Computed values

With r²SCAN, we obtain for monoclinic Bi1 Rb2 S4 Y1 [P2/m] a hole eff. mass (directional harmonic avg.) of 0.593 m_0, an arithmetic mean of the Voigt and Reuss shear moduli of 26.60 GPa, a VRH-averaged elastic modulus E of 66.50 GPa, an isotropic Poisson ratio (VRH) of 0.250 and a polycrystalline longitudinal elastic wave velocity vl of 4.258 km/s.